DFT results

| Crystal | Case | Theory | Remark | Result |
|---|---|---|---|---|
| solid Ga2(C7H17N2O)2(Me)4 (C7H17N2O has SMILES CN(C)CC([O-])CN(C)C) | molecular crystal, space group P-1, Z = 1 per primitive cell, hypothetical packing taken from the In analogue, ordered model of a disordered crystal | r2SCAN+rVV10//rev-vdW-DF2 | the same calculation in rev-vdW-DF2 missed its lab check on differences between like compounds; melting and decomposition are ignored | log10 of the vapor pressure in Pa (25 °C) -4.3; log10 of the vapor pressure in Pa (75 °C) -1.3; log10 of the vapor pressure in Pa (125 °C) 1.0; log10 of the vapor pressure in Pa (175 °C) 2.8; sublimation temperature at a vapor pressure of 1 Torr 428 K |
| solid Lu(iPr-guan)3 | molecular crystal, space group P-1, 2 formula units per primitive cell, hypothetical packing copied from the Er analogue | rev-vdW-DF2 | this method missed its lab check on differences between like compounds; melting and decomposition are ignored; this method overstates metal-organics' vapor pressures, on average over tenfold; this functional's sublimation energies depend on the pseudopotentials | log10 of the vapor pressure in Pa (25 °C) -7.5; log10 of the vapor pressure in Pa (150 °C) 0.1; log10 of the vapor pressure in Pa (200 °C) 2.0; log10 of the vapor pressure in Pa (250 °C) 3.5; sublimation temperature at a vapor pressure of 1 Torr 478 K |
| solid Fe(C11H16N)2 (C11H16N has SMILES c1cc[c-](CN2CCCCC2)c1) | P21/c molecular crystal with 2 formula units in the primitive unit cell | rev-vdW-DF2 | this method missed its lab check on differences between like compounds; melting and decomposition are ignored; this method overstates metal-organics' vapor pressures, on average over tenfold; a very soft mode may overstate the entropy and pressure; this functional's sublimation energies depend on the pseudopotentials | log10 of the vapor pressure in Pa (25 °C) -8.2; log10 of the vapor pressure in Pa (175 °C) 0.5; log10 of the vapor pressure in Pa (225 °C) 2.2; log10 of the vapor pressure in Pa (275 °C) 3.6; sublimation temperature at a vapor pressure of 1 Torr 494 K |
| solid In2(OtBu)6 | ordered model of a disordered molecular crystal, space group P-1, Z = 1 (primitive cell) | r2SCAN+rVV10//rev-vdW-DF2 | the same calculation in rev-vdW-DF2 missed its lab check on differences between like compounds; melting and decomposition are ignored; a very soft mode may overstate the entropy and pressure | log10 of the vapor pressure in Pa (125 °C) -0.2 |
| solid In2(C6H12NO)2(Me)4 (C6H12NO has SMILES CC([O-])=NC(C)(C)C) | molecular crystal, space group P-1, hypothetical packing copied from the Al analogue | PBE0-D4//rev-vdW-DF2 | the same calculation in rev-vdW-DF2 missed its lab check on differences between like compounds; melting and decomposition are ignored; this method overstates metal-organics' vapor pressures, on average over tenfold | log10 of the vapor pressure in Pa (25 °C) 0.6 |
| solid Ga2(tBu)4(CH5N2)2 (CH5N2 has SMILES C[N-]N) | hypothetical molecular solid isotypic with the aluminum analogue, ordered approximant of a disordered crystal, P21/c, Z(primitive) = 2 | rev-vdW-DF2 | this method missed its lab check on differences between like compounds; melting and decomposition are ignored; this method overstates metal-organics' vapor pressures, on average over tenfold; this functional's sublimation energies depend on the pseudopotentials | log10 of the vapor pressure in Pa (25 °C) -5.3; log10 of the vapor pressure in Pa (125 °C) 0.4; log10 of the vapor pressure in Pa (175 °C) 2.2; log10 of the vapor pressure in Pa (225 °C) 3.7; sublimation temperature at a vapor pressure of 1 Torr 445 K |
| solid Al2(C12H18N2O2)(Me)4 (C12H18N2O2 has SMILES CC([O-])=CC(C)=NCCN=C(C)C=C(C)[O-]) | P-1 phase, molecular solid, 1 formula unit in each primitive cell | PBE0-D4//rev-vdW-DF2 | the same calculation in rev-vdW-DF2 missed its lab check on differences between like compounds; melting and decomposition are ignored; this method overstates metal-organics' vapor pressures, on average over tenfold; a very soft mode may overstate the entropy and pressure | log10 of the vapor pressure in Pa (150 °C) 3.2; log10 of the vapor pressure in Pa (200 °C) 5.0; log10 of the vapor pressure in Pa (250 °C) 6.4 |
| solid Ni(tBu-dad)2 | molecular crystal, space group P21/c | r2SCAN-D4//rev-vdW-DF2 | the same calculation in rev-vdW-DF2 missed its lab check on differences between like compounds; melting and decomposition are ignored; this method overstates metal-organics' vapor pressures, on average over tenfold | log10 of the vapor pressure in Pa (25 °C) -2.6; log10 of the vapor pressure in Pa (125 °C) 2.3; log10 of the vapor pressure in Pa (175 °C) 3.8; log10 of the vapor pressure in Pa (225 °C) 5.1; sublimation temperature at a vapor pressure of 1 Torr 395 K |
| solid Re(C10H15)(CO)3 (C10H15 has SMILES CC1=C(C)CC(C)=C(C)[CH-]1) | molecular crystal, P21/c symmetry, primitive-cell Z = 4, hypothetical structure with the Mn analogue as template | rev-vdW-DF2 | this method missed its lab check on differences between like compounds; melting and decomposition are ignored; this method overstates metal-organics' vapor pressures, on average over tenfold; this functional's sublimation energies depend on the pseudopotentials | log10 of the vapor pressure in Pa (25 °C) -0.5; log10 of the vapor pressure in Pa (75 °C) 1.8; log10 of the vapor pressure in Pa (125 °C) 3.6; sublimation temperature at a vapor pressure of 1 Torr 355 K |
| solid Ru(C17H29)(CO)2H (C17H29 has SMILES CC(C)c1c[c-](C(C)C)c(C(C)C)c1C(C)C) | molecular crystal, C2/c, Z = 4 (primitive cell), ordered model of the disordered structure | PBE0-D4//rev-vdW-DF2 | the same calculation in rev-vdW-DF2 missed its lab check on differences between like compounds; melting and decomposition are ignored; this method overstates metal-organics' vapor pressures, on average over tenfold | log10 of the vapor pressure in Pa (25 °C) 1.0; log10 of the vapor pressure in Pa (75 °C) 3.4; log10 of the vapor pressure in Pa (125 °C) 5.1; log10 of the vapor pressure in Pa (175 °C) 6.5; sublimation temperature at a vapor pressure of 1 Torr 319 K |
| bulk crystalline Mo(C<sub>5</sub>H4tBu)2H<sub>2</sub> | P-1 molecular crystal with 2 formula units in the primitive unit cell | r2SCAN+rVV10//rev-vdW-DF2 | the same calculation in rev-vdW-DF2 missed its lab check on differences between like compounds; melting and decomposition are ignored | log10 of the vapor pressure in Pa (25 °C) -4.0; log10 of the vapor pressure in Pa (75 °C) -1.0; log10 of the vapor pressure in Pa (125 °C) 1.3; log10 of the vapor pressure in Pa (175 °C) 3.0; sublimation temperature at a vapor pressure of 1 Torr 421 K |